Calculated properties

Sc<sub>2</sub>Pd<sub>5</sub>Al (No. 55), neutral nitrogen in an interstitial position, 32-atom cell, from the pure elements by PBEsol => formation energy E<sub>f</sub> 0.07 eV
Ba<sub>2</sub>Sr<sub>2</sub>Cu (No. 123), neutral copper-site vacancy, 30-atom cell, from the pure elements by PBEsol => formation energy E<sub>f</sub> -0.16 eV
K<sub>4</sub>ThO<sub>4</sub> (No. 12), neutral oxygen self-interstitial, 27-atom cell, from the pure elements by MACE-MPA-0 (machine-learned potential) => formation energy E<sub>f</sub> -0.84 eV
Ni<sub>5</sub>Cu<sub>3</sub>In<sub>4</sub> (No. 10), neutral copper-site vacancy (next to 4 In and 8 Ni), 24-atom cell, from the pure elements by r2SCAN+SOC => formation energy E<sub>f</sub> 1.09 eV
MgPbSe2 (P-1), neutral Se vacancy (next to 2 Mg and 4 Pb), 32-atom cell, from the pure elements by HSE06 (remark: doubtful: it includes the strain energy of another functional's geometry) => formation energy E<sub>f</sub> 2.61 eV
Sr2Pt4Ga3Sn (P-4m2), neutral Sn interstitial, 30-atom cell, from the pure elements by PBEsol (remark: doubtful: a label or description may not fit the structure that was computed) => formation energy E<sub>f</sub> 1.52 eV
Mg<sub>3</sub>Pd<sub>12</sub>Ga (No. 123), neutral palladium-site vacancy (site 4 of 5), 32-atom cell, from the pure elements by PET-OMat-S (machine-learned potential) => formation energy E<sub>f</sub> 1.15 eV
Y<sub>4</sub>Ir<sub>4</sub>Ga (No. 12), neutral yttrium-site vacancy (7-fold site), 27-atom cell, from the pure elements by LDA (remark: doubtful: it includes the strain energy of another functional's geometry) => formation energy E<sub>f</sub> 4.65 eV
RuFe<sub>2</sub>Ga (No. 216), neutral ruthenium-on-iron antisite defect (next to 4 Fe and 4 Ru), 32-atom cell, from the pure elements by PBEsol => formation energy E<sub>f</sub> 0.91 eV
CsRbAgSb (No. 11), neutral rubidium-site vacancy, 32-atom cell, from the pure elements by HSE06 (remark: doubtful: it includes the strain energy of another functional's geometry) => formation energy E<sub>f</sub> 1.67 eV
Pd<sub>4</sub>Ge (No. 65), neutral palladium-on-germanium antisite defect, 30-atom cell, Ge-rich by r2SCAN+SOC (remark: doubtful: it includes the strain energy of another functional's geometry) => formation energy E<sub>f</sub> 3.42 eV
Y<sub>2</sub>Co<sub>3</sub>ZnGe<sub>4</sub> (No. 115), neutral cobalt-site vacancy (5-fold site), 30-atom cell, from the pure elements by r2SCAN => formation energy E<sub>f</sub> 0.16 eV
GeSi7 (Pmn21), neutral Ge vacancy, 32-atom cell, Si-rich by LDA (remark: doubtful: it includes the strain energy of another functional's geometry) => formation energy E<sub>f</sub> 3.13 eV
Ti<sub>2</sub>AlSn (No. 123), neutral aluminum self-interstitial, 32-atom cell, from the pure elements by r2SCAN-L (remark: doubtful: it includes the strain energy of another functional's geometry) => formation energy E<sub>f</sub> 3.20 eV
Ti<sub>3</sub>Cu (No. 223), neutral titanium-on-copper antisite defect, 32-atom cell, Ti-rich by MACE-MPA-0 (machine-learned potential) => formation energy E<sub>f</sub> 0.57 eV
Hg<sub>2</sub>Sb<sub>2</sub>O<sub>7</sub> (No. 227), neutral oxygen-site vacancy (4-fold site), 44-atom cell, from the pure elements by r2SCAN => formation energy E<sub>f</sub> 2.03 eV
CsK<sub>3</sub>Au<sub>2</sub>Sb<sub>2</sub> (No. 6), neutral potassium self-interstitial, 32-atom cell, from the pure elements by r2SCAN (remark: doubtful) => formation energy E<sub>f</sub> 1.21 eV
Ta<sub>3</sub>W<sub>2</sub>Fe (No. 123), neutral iron-on-tantalum antisite defect (8-fold site), 24-atom cell, from the pure elements by r2SCAN+rVV10 => formation energy E<sub>f</sub> 1.52 eV
D022 MoNi3 (I4/mmm), neutral Mo vacancy, 36-atom cell, Mo-rich by PET-MAD-S 1.6 (machine-learned potential) => formation energy E<sub>f</sub> 2.11 eV
In<sub>4</sub>Ga<sub>3</sub>AlSb<sub>8</sub> (No. 8), neutral oxygen in an interstitial position, 32-atom cell, from the pure elements by r2SCAN => formation energy E<sub>f</sub> -2.33 eV
ordered MoP<sub>1.5</sub>As<sub>0.5</sub> (No. 8), neutral arsenic-site vacancy, 36-atom cell, from the pure elements by MACE-MPA-0 (machine-learned potential) => formation energy E<sub>f</sub> 1.91 eV
FeCo<sub>3</sub> (No. 129), neutral iron-site vacancy, 32-atom cell, Fe-rich by PBEsol => formation energy E<sub>f</sub> 1.76 eV
Mn<sub>2</sub>Pd<sub>4</sub>InSn (No. 166), neutral tin-on-palladium antisite defect (next to 1 In, 4 Mn and 3 Sn), 32-atom cell, from the pure elements by PBEsol => formation energy E<sub>f</sub> 2.03 eV
RbNaCuP (No. 11), neutral rubidium-on-sodium antisite defect, 32-atom cell, from the pure elements by SevenNet-l3i5 (machine-learned potential) (remark: doubtful: it relaxed to a cell whose proportions differ from the given one's by over 8%) => formation energy E<sub>f</sub> 0.27 eV
Na<sub>2</sub>ScSbTe<sub>4</sub> (No. 10), neutral tellurium-on-antimony antisite defect, 32-atom cell, from the pure elements by r2SCAN (remark: doubtful) => formation energy E<sub>f</sub> 1.46 eV
Hf<sub>3</sub>Zr<sub>3</sub>C<sub>4</sub>N<sub>2</sub> (No. 164), neutral zirconium-site vacancy (next to 3 C and 3 N), 36-atom cell, from the pure elements by r2SCAN => formation energy E<sub>f</sub> 6.48 eV
VTaC2 (P3), neutral V vacancy (6-fold site), 36-atom cell, from the pure elements by PET-MAD-S 1.6 (machine-learned potential) => formation energy E<sub>f</sub> 6.97 eV
CrI3 (P-31m), neutral Cr vacancy, 24-atom cell, Cr-rich by MACE-MPA-0 (machine-learned potential) (remark: doubtful: it includes the strain energy of another functional's geometry) => formation energy E<sub>f</sub> 2.72 eV
Si<sub>6</sub>C<sub>5</sub>Ge (No. 21), neutral germanium-on-silicon antisite defect (3-fold site), 72-atom cell, from the pure elements by r2SCAN+SOC (remark: doubtful: it includes the strain energy of another functional's geometry) => formation energy E<sub>f</sub> 0.95 eV
Sc2RhIn8 (P4/mmm), neutral In vacancy (site 2 of 3), 33-atom cell, from the pure elements by HSE06 (remark: doubtful: it includes the strain energy of another functional's geometry) => formation energy E<sub>f</sub> 0.94 eV
GaAl<sub>3</sub>P<sub>2</sub>As<sub>2</sub> (No. 156), neutral arsenic-on-phosphorus antisite defect (next to 4 Al), 32-atom cell, from the pure elements by HSE06 (remark: doubtful: it includes the strain energy of another functional's geometry) => formation energy E<sub>f</sub> 0.22 eV
AuI (C2/m), neutral Au vacancy (site 1 of 2), 32-atom cell, I-rich by mBEEF (remark: doubtful: it includes the strain energy of another functional's geometry) => formation energy E<sub>f</sub> -0.27 eV